{"formula": "Sc3PtCu2", "sg": "P-3m1", "case": "spin-orbit: if heavy", "xc": "Ziman's formula (on r2SCAN's electron-phonon coupling, with PBEsol's spin-orbit correction)", "phonon-limited TCR at 300 K [% per K]": 0.352}